Compound; Symmetry; measured; Method; Remark; Formation energy [eV/atom]
CdCu2GeS2Te2; Fmm2; -; LAK; doubtful: it includes the strain energy of another functional's geometry; -0.4
Be4SiGe; R-3m; -; LAK; doubtful: it includes the strain energy of another functional's geometry; 0.3
LaNiZnGa; R3m; -; r2SCAN; -; -0.5
WMoIrAl intermetallic; F-43m; -; PBEsol; -; -0.3
Al2In4PSb5; P3m1; -; PBEsol; -; -0.1
Al6Sn5; R-3c; -; PBEsol; -; 0.1
ZnSe; P42/mnm; ZnSe (F-43m): formation enthalpy = -163.18 kJ/mol; PBEsol; -; -0.6
Ta2Ir; I4/mcm; -; HSE06; doubtful: it includes the strain energy of another functional's geometry; -0.5